Simulation summary

a polar o-phase (Pca21) ZrO$_2$ (111) film with 5 layers of metal ions and vacuum on both sides (polar axis c, at -1.5% biaxial strain, bare) was studied in one-shot HSE06 on r2SCAN+rVV10 orbitals and geometries (remark: not checked against measurements; the k-mesh can miss a band edge), where its ionization potential E$_{vac}$ − E$_{VBM}$ at the positively polarized surface equals 6.11 eV, its IP (P⁻ surface) equals 8.07 eV, its electron affinity of the positive polar surface equals 2.11 eV, its EA (negative polar face) equals 4.07 eV and its computed E$_g$ (counting any surface states) equals 4.00 eV.
Within B3LYP-D4/C-PCM with no outer waters, the uncharged aqueous species [Mg(OH)$_2$(H$_2$O)$_4$] (distorted octahedral, singlet) is found to have a Mg–OH distance of 1.993 Å, a min. Mg–water bond length of 2.139 Å and a longest Mg–OH2 bond length of 2.223 Å.